First-principles data

Compound	Case	Method	Remark	Harmonic frequency [cm⁻¹]
α-cristobalite SiO2(101) with 4.9 single silanols per nm²	band of the torsion of OH bonded to Hf (the higher in wavenumber of 2 such; one mode per cell) at the reacting site before the step O-Hf(C5H5)(OH)2* + H2O → O-Hf(OH)3* + CpH (earlier: HfCp(NMe2)3 binds at O-H and loses NMe2 as HNMe2, then H2O replaces the grafted group's NMe2 with OH, releasing HNMe2 (twice)), 1.6 nm² cell	rev-vdW-DF2	such values missed their lab check in r2SCAN+rVV10; less sure, as it couples to atoms that were held	505